Computed values

Q: What does B3LYP-D4/C-PCM with 12 explicit outer waters give for [Ni(C3H4N2)2(OH)(H2O)3]⁺ in aqueous solution (octahedral, triplet, ligand bound by 2 ring N, protonated at ring N ×2; ligand, in any protonation state: imidazole)?
A: The average Ni–N bond distance to the ligand ring is 2.067 Å, the average Ni–O(hydroxide) bond length is 2.059 Å, the average Ni–O distance to the coordinated water molecules is 2.179 Å, the total number of HBs donated to the outer solvating waters is 8 and the number of hydrogen bonds accepted from outer-sphere water molecules is 4.